Simulation summary

Crystal  Space group  Theory  Calculated Eg [eV]  experiment
Cu₂ZnSiS₄  Pc  GW (G0W0 from r2SCAN)  2.66  Cu2ZnSiS4 (α, orthorhombic): band gap = 3.04 eV